According to PBEsol, stannite-type Cu2CdGeTe4 (at 2 GPa) (remark: without LO-TO splitting) has a highest zone-center phonon of 232 cm⁻¹.
According to rVV10, BiSb3P4O4 (space group P1, #1) (remark: without LO-TO splitting) has a highest zone-center phonon of 963 cm⁻¹.
According to PBEsol, K2NiBr5 (space group I4mm, #107) (remark: without LO-TO splitting) has a highest zone-center phonon of 283 cm⁻¹.
According to PBEsol, Cd2Hg2S3Se (space group Pmm2, #25) (remark: without LO-TO splitting) has a highest zone-center phonon of 272 cm⁻¹.